Calculations on carbon incorporated on the aluminum sublattice in alpha-alumina (R-3c) (total magnetization (μB): 2 for q = +3, 1 for q = +2) with DD-r²SCAN (remark: such values missed their lab check) yield a reorganisation energy λ for q = +3, starting at the q = +2 equilibrium geometry of 1.52 eV, a Huang–Rhys factor for lattice relaxation after the charge-state change +2 → +3, evaluated in charge state +3 of 23, a ħω_eff, charge state q = +3, along the +3/+2 configuration coordinate of 59 meV, a reorganisation energy λ for q = +2, starting at the q = +3 equilibrium geometry of 1.63 eV, a Huang–Rhys factor for lattice relaxation after the charge-state change +3 → +2, evaluated in charge state +2 of 23 and a ħω_eff, charge state q = +2, along the +3/+2 configuration coordinate of 64 meV.
With LAK on r²SCAN geometries, we obtain for cubic ZnS (F-43m) with Cl/(Cl+S) = 1.56% (4.0×10²⁰ cm⁻³) (neutral dopants in a periodic supercell, undoped r2SCAN lattice parameters, without SOC) (remark: not checked against measurements) an electron–dopant scattering potential (rms matrix element × cell volume) for states 0.51 Å⁻¹ apart and 0.81 eV from the band edge of 140 eV Å³.
With HISS, we obtain for C on Si's site next to a vacancy of Si in 4H-SiC (P63mc) (on the hexagonal site of Si and the quasi-cubic site of Si, net spin 0 μB at charge 0 and 1 μB at charge -1, in a metastable form at charge -1) (remark: the spin is unsure; may be a broken-symmetry spin state; from an extrapolated curve; such barriers missed their lab check, and real ones can be far lower) a classical thermal barrier for hole capture from the 1D configuration-coordinate model, starting charge state -1 of 1.62 eV.
With HSE06 hybrid DFT, we obtain for iridium incorporated on the gallium sublattice in beta-gallium oxide (C2/m) (Ga site with 6 O ligands, mean bond length 2.00 Å, net spin moment 1 μB when the charge is +1 and 0 μB when it is 0) (remark: the host also self-traps holes; such barriers missed their lab check, and real ones can be far lower) a classical thermal barrier for hole capture from the 1D configuration-coordinate model, starting charge state 0 of 0.78 eV and a Marcus barrier for valence-band hole capture by the 0 charge state of 0.75 eV.
With TASK, we obtain for substitutional In on an Hf site near the amorphous HfO$_2$/amorphous InGaZn$_4$O$_7$ interface (0.6 Å deep in the a-HfO$_2$ layer measured from interface 2, bonded to 7 O) (remark: one site in one model; a metastable level in HSE06; involves a charge at which the stack's own anions bond to each other; not converged with the cell's size; the same calculation in HSE06 missed its lab check) a defect level (+1/0) above E$_V$ of a-InGaZn$_4$O$_7$ of 0.60 eV.
Calculations on the product adduct in the gas-phase ligand-exchange reaction of RuHF$_4$ with BH$_3$ to give RuH$_2$F$_3$ and BH$_2$F (on the quartet potential energy surface) with ωB97X-D3(BJ) yield a scissile Ru–F bond distance of 2.05 Å, a Mayer bond order of the Ru–F bond broken in the reaction of 0.38, a scissile B–H bond distance of 2.91 Å, a Mayer bond order of the B–H bond broken in the reaction of 0.00, a Ru–H distance (bond formed in the reaction) of 1.66 Å and a bond order (Mayer) of the Ru–H bond formed on going from reactants to products of 0.82.
With rev-vdW-DF2, we obtain for H adatom on Rh(211) precovered with 10.3 B atoms per nm² (A = 1.07 nm²) a smallest bond length between H of the adsorbate and Rh of the surface of 1.86 Å.
With DFT (PBEsol), we obtain for the band of the antisymmetric Mo-O stretch of O bonded to three Mo (the lower in wavenumber of 2 such; one mode per cell) at the reacting site after the step OH* → O* + H* (earlier: OH is adsorbed alone) on adsorbate-free Mo(110) (simulation cell of 1.1 nm²) (remark: not checked against measurements; the product may have lower forms) an IR band intensity per simulation cell (electric field along the surface normal) of 0.1 km/mol.
Calculations on bulk AlSb (F-43m) in which 3.12% of the antimony sites are occupied by carbon (impurity density 5.4×10²⁰ cm⁻³) (ordered neutral dopants, r2SCAN+rVV10 lattice parameters of the pristine host, spin-orbit coupling neglected) with TASK on r²SCAN geometries (remark: not checked against measurements) yield an undoped-host L-valley offset E$_L$ − E$_c$ of 0.373 eV, a dopant-induced change in the L-valley offset from the conduction band edge of -0.039 eV, an energy separation of the Γ valley from the lowest conduction band minimum in the undoped crystal of 0.956 eV and a doping-induced shift of the Γ valley relative to the conduction band edge of -0.098 eV.
With rev-vdW-DF2, we obtain for atomic F on the N-terminated ε-TaN(10-11) surface (the most weakly bound atom of an adsorbed layer of 9.5 F atoms/nm² (8 per cell), with the others left on the surface, most stable site) a vibrational wavenumber of F in the frozen host (lowest of its three modes) of 202 1/cm, a F vibrational frequency (second highest of three modes, frozen lattice) of 308 1/cm and a frequency ν of the stiffest of the three localized F modes with the host held fixed of 412 1/cm.
Calculations on an intact Si–O bond near the interface of monoclinic-phase HfO$_2$(001) on amorphous SiO$_2$ (0.6 Å into the amorphous SiO2 from interface 1, total charge 0, reaction: Si-O + a free H atom → Si• + H-O) with HSE06 + transition-state theory with a kT/h prefactor (remark: one path at one site in one model; the bonds that change differ from those named; the path may cross electronic states; not checked against measurements) yield a log10(k$_{forward}$ [s⁻¹]), ZPE included, at 125 °C of 4.9, a log10(k$_{forward}$ [s⁻¹]), ZPE included, at 400 °C of 8.4, a base-10 logarithm of the reverse rate constant (s⁻¹) including zero-point energy at 125 °C of 9.1 and a base-10 logarithm of the reverse rate constant (s⁻¹) including zero-point energy at 400 °C of 10.9.
Calculations on an O atom (bonded to 1 In, 1 Ga and 1 Zn; 3.45 Å from the defect) at an O vacancy holding one H (charge -1; as H on metal; the missing O was bonded to 2 In, 1 Ga and 1 Zn; nearest metals In at 1.8 Å, In at 2.2 Å, Ga at 2.4 Å, Zn at 2.8 Å and Zn at 3.4 Å) in In-Ga-Zn oxide (amorphous, 2:1:3 metal atomic ratio) with r2SCAN meta-GGA (remark: such values missed their lab check; a learned potential made the glass; it may ionize in a larger cell; metals trap two of the electrons, and in HSE06 such forms are almost never as stable as charge +1; includes a lasting rearrangement of the glass) yield a ¹⁷O QCC (C_Q) of 5.30 MHz and an asymmetry parameter η of the electric field gradient tensor of 0.67.